First-principles data

Calculations on the silicon-titanium pair (SiHf–TiHf) in polar orthorhombic HfO2 (space group Pca2_1) (charge +1, spin 1/2, about C1 symmetry, nucleus: Hf with 7 O at 2.00 to 2.47 Å, 2.47 Å from the atom with the most spin) with DD-PBE0 on HSE06 geometries (remark: a lower, rearranged state exists; the electron may be partly the host's own) yield a net spin on the atom (in its Voronoi cell) of -0.004 electrons.
With hybrid DFT (HSE06), we obtain for a manganese interstitial defect (Mn_i) in diamond-cubic Ge (space group Fd-3m) (at the measured lattice, charge +2, spin 5/2, about Td symmetry, nucleus: Ge with 4 Ge at 2.45 to 2.53 Å and 1 Mn at 2.88 Å, 2.88 Å from the atom with the most spin, mean of 6 alike) a net spin on the atom (in its Voronoi cell) of 0.027 electrons, a net s spin on the atom (in its PAW sphere) of 0.003 electrons, a net p spin on the atom (in its PAW sphere) of 0.011 electrons and a net d spin on the atom (in its PAW sphere) of 0.001 electrons.
With r2SCAN on HSE06 geometries, we obtain for Zn on Si's site in 3C-SiC (space group F-43m) (3C polytype, charge +1, spin 3/2, about Td symmetry, nucleus: Si with 4 C at 1.88 to 1.89 Å, 3.59 Å from the atom with the most spin, mean of 6 alike) a net spin on the atom (in its Voronoi cell) of 0.000 electrons.
Calculations on the hafnium-hafnium pair (HfLa–HfLa) in hexagonal La2O3 (space group P-3m1) (charge +1, spin 1/2, about C1 symmetry, nucleus: Hf with 5 O at 2.02 to 2.12 Å, part of the defect and with the most spin) with PBEsol on HSE06 geometries (remark: this charge is never the stable one) yield a net spin on the atom (in its Voronoi cell) of 0.112 electrons.
With PBEsol on HSE06 geometries, we obtain for substitutional vanadium on the gallium site in zinc blende GaAs (space group F-43m) (charge -1, spin 3/2, about C3v symmetry, nucleus: Ga with 4 As at 2.42 to 2.46 Å, 3.93 Å from the atom with the most spin, mean of 3 alike) a net spin on the atom (in its Voronoi cell) of 0.010 electrons.
Calculations on F on O's site next to F on O's site in HfZrO4 (space group Pc) (polar orthorhombic phase, Hf and Zr in alternate (001) planes, charge -1, spin 1/2, on the O site with 1 Hf and 2 Zr at a mean 2.11 Å and the O site with 1 Hf and 2 Zr at a mean 2.11 Å, about C1 symmetry, nucleus: Hf with 7 O at 2.04 to 2.23 Å, 3.5 Å from the atom with the most spin) with PBEsol on HSE06 geometries (remark: this charge is never the stable one) yield a net spin on the atom (in its Voronoi cell) of 0.067 electrons.
Calculations on substitutional rhenium on the aluminum site (ReAl) in sapphire (Al2O3) (charge +1, spin 3/2, about C3 symmetry, nucleus: O with 3 Al at 1.86 to 2.01 Å and 1 Re at 1.98 Å, 1.98 Å from the atom with the most spin, mean of 3 alike) with r2SCAN on HSE06 geometries yield a net spin on the atom (in its Voronoi cell) of 0.137 electrons.
Calculations on the chlorine-oxygen pair (Cl_O–O_i) in m-ZrO2 (charge -2, spin 1/2, on the O site with 3 Zr at a mean 2.09 Å, about C1 symmetry, nucleus: Zr with 6 O at 2.11 to 2.28 Å and 1 Cl at 2.48 Å, with the most spin) with hybrid DFT (HSE06) yield a net spin on the atom (in its Voronoi cell) of 0.426 electrons, a net s spin on the atom (in its PAW sphere) of 0.034 electrons, a net p spin on the atom (in its PAW sphere) of -0.001 electrons, a net d spin on the atom (in its PAW sphere) of 0.317 electrons and a net f spin on the atom (in its PAW sphere) of 0.001 electrons.
With PBEsol on HSE06 geometries, we obtain for interstitial W in zinc-blende SiGe (space group F-43m) (an ordered alloy, charge +1, spin 1/2, about C3v symmetry, nucleus: Ge with 4 Si at 2.40 Å, 4.92 Å from the atom with the most spin) (remark: sensitive to the k-mesh) a net spin on the atom (in its Voronoi cell) of 0.036 electrons.
Calculations on the carbon-phosphorus pair (CN–PSi) in orthorhombic Si2N2O (space group Cmc2_1) (charge +1, spin 1/2, about C1 symmetry, nucleus: P with 1 O at 1.56 Å, 2 N at 1.63 to 1.65 Å and 1 C at 1.73 Å, part of the defect, 1.73 Å from the atom with the most spin) with DD-PBE0 on HSE06 geometries yield a net spin on the atom (in its Voronoi cell) of 0.018 electrons.
With r2SCAN on HSE06 geometries, we obtain for substitutional iron on the aluminum site (FeAl) in wurtzite AlN (space group P6_3mc) (charge -1, spin 2, about Cs symmetry, nucleus: Fe with 4 N at 2.02 to 2.08 Å, part of the defect and with the most spin) a net spin on the atom (in its Voronoi cell) of 3.521 electrons.
Calculations on the silicon-vacancy pair (SiY–VY) in cubic Y2O3 (space group Ia-3) (charge -1, spin 1/2, on the Y site with 6 O at a mean 2.28 Å and the Y site with 6 O at a mean 2.28 Å, about C1 symmetry, nucleus: Y with 6 O at 2.24 to 2.35 Å, 5.32 Å from the atom with the most spin) with r2SCAN on HSE06 geometries (remark: this charge is never the stable one) yield a net spin on the atom (in its Voronoi cell) of 0.001 electrons.
With DD-PBE0 on HSE06 geometries, we obtain for F on O's site next to a vacancy of O in HfSiO4 (space group I41/amd) (charge 0, spin 1/2, about Cs symmetry, nucleus: Hf with 1 F at 2.06 Å and 7 O at 2.07 to 2.29 Å, 4.36 Å from the atom with the most spin) (remark: this charge is never the stable one) a net spin on the atom (in its Voronoi cell) of 0.006 electrons.
With PBEsol on HSE06 geometries, we obtain for B on Si's site next to Se on Si's site in diamond cubic Si (space group Fd-3m) (charge 0, spin 1/2, about Cs symmetry, nucleus: Si with 4 Si at 2.36 Å, 5.85 Å from the atom with the most spin, mean of 4 alike) (remark: probably depends on the cell's size) a net spin on the atom (in its Voronoi cell) of 0.006 electrons.
Calculations on the gallium-indium pair (GaSn–InSn) in rutile SnO2 (charge -1, spin 1/2, about Cs symmetry, nucleus: Sn with 6 O at 2.02 to 2.10 Å, 3.77 Å from the atom with the most spin) with PBEsol on HSE06 geometries yield a net spin on the atom (in its Voronoi cell) of -0.001 electrons.
With r2SCAN on HSE06 geometries, we obtain for Cd on Ga's site next to interstitial H in zinc-blende GaP (space group F-43m) (charge -1, spin 1/2, about C3v symmetry, nucleus: Ga with 4 P at 2.34 to 2.36 Å, 4.89 Å from the atom with the most spin, mean of 3 alike) (remark: this charge is never the stable one) a net spin on the atom (in its Voronoi cell) of 0.005 electrons.
Calculations on the magnesium-silicon pair (MgSi–SiN) in beta-Si3N4 (charge 0, spin 1/2, on the N site with 3 Si at a mean 1.73 Å, about Cs symmetry, nucleus: Si with 3 N at 1.74 to 1.77 Å and 1 Mg at 2.45 Å, 3.11 Å from the atom with the most spin) with r2SCAN on HSE06 geometries yield a net spin on the atom (in its Voronoi cell) of 0.259 electrons.
Calculations on a substitutional cadmium impurity (CdC) in diamond (C) (charge 0, spin 1, about C3v symmetry, nucleus: Cd with 12 C at 1.89 to 2.57 Å, part of the defect, 1.92 Å from the atom with the most spin) with PBEsol on HSE06 geometries yield a net spin on the atom (in its Voronoi cell) of 0.228 electrons.
With r2SCAN on HSE06 geometries, we obtain for the copper-nitrogen pair (CuZn–NO) in wurtzite ZnO (space group P6_3mc) (charge +3, spin 1/2, about Cs symmetry, nucleus: Cu with 2 O at 1.81 Å and 1 N at 1.88 Å, part of the defect, 1.88 Å from the atom with the most spin) (remark: may be spin-contaminated) a net spin on the atom (in its Voronoi cell) of -0.168 electrons.
Calculations on Y on Ge's site in rutile GeO2 (space group P42/mnm) (charge 0, spin 1/2, about Cs symmetry, nucleus: Y with 8 O at 2.05 to 3.02 Å, part of the defect, 2.3 Å from the atom with the most spin) with PBEsol on HSE06 geometries yield a net spin on the atom (in its Voronoi cell) of -0.004 electrons.